Calculated properties

monoclinic CoRu₂Sc₃ (space group C2/m), molybdenum dopant on a ruthenium site (Mo_{Ru}), sublattice concentration 1/8 by HSE => substitution energy 2.63 eV